Computed values

r2SCAN+rVV10 predicts that the 180° wall between polar domains on the (10-10) plane of wurtzite BN (IDB*, zigzag orientation, biaxial strain ε = -4% in the plane normal to [0001]) (remark: not checked against measurements; the path didn't fully converge) has an Ea for one-step motion of the whole domain wall, per unit area of 1762.0 mJ/m² and a field needed to eliminate the energy barrier to moving the whole wall at 0 K of 68 MV/cm. HSE06 on r2SCAN+rVV10 geometries gives the 180° domain wall on the (110) plane in tetragonal KNbO₃ (-1% epitaxial strain, polar axis along the film normal) (remark: not checked against measurements; the path didn't fully converge; may not be converged with the cell's length) an Ea for one-step motion of the whole domain wall, per unit area of 85.6 mJ/m².